DFT results

Task: estimate the r2SCAN meta-GGA result for TaSnS4 (space group P-3m1).
Answer: calculated band gap 0.00 eV